First-principles data

Compound  Symmetry  Theory  Remark  Hole mass (harmonic mean over directions) [m_e]
Be3ZnSTeSe2  Cm  PW91  -  0.357
GeSb$_2$Se$_4$  R3m  r²SCAN+rVV10  -  0.149
Re$_2$AuAgO$_8$  I$\bar{4}$  LAK  doubtful  2.330
TiHfSr$_2$O$_6$  I4/m  DFT (PBEsol)  doubtful  1.843